First-principles data

Formula  Space group  System  Method  Largest displacement magnitude among host-lattice atoms [Å]
Ba2Ta2O7  Imma  neutral Cu interstitial, 44-atom cell  PBE  0.403
zinc-blende MgSe  F-43m  neutral Se interstitial, 32-atom cell  PBEsol  1.225
ordered Sc0.5Al0.5N  No. 166  neutral native nitrogen interstitial (N_i), 32-site supercell  r2SCAN  0.648
GaBNSb  No. 156  neutral native nitrogen interstitial (N_i), 36-site supercell  PBEsol  0.620
3C-SiC  F-43m  neutral H interstitial, 32-atom cell  PBE  0.169
ordered YTa0.5Nb0.5O4  No. 5  neutral oxygen-site vacancy (V_O) (site 3 of 4), 24-site supercell  PBEsol  0.241
TiPdGe  No. 157  neutral interstitial carbon atom (C_i), 27-site supercell  PBEsol  0.197
rutile SnO2  P42/mnm  neutral O interstitial, under +3% of biaxial strain in the (001) plane, 24-atom cell  PBE  0.728
TaSi4C5  No. 156  neutral native silicon interstitial (Si_i), 40-site supercell  PBE  0.303
ordered Cs0.25Rb0.75H  No. 221  neutral native rubidium interstitial (Rb_i), 32-site supercell  PBEsol  0.706
2H-PbI2  -  neutral interstitial copper atom (Cu_i), biaxial ε_∥ = -3% on (0001), 27 atoms/cell  rev-vdW-DF2  0.391
rock-salt TiN  Fm-3m  neutral N interstitial, 54-atom cell  LDA  0.648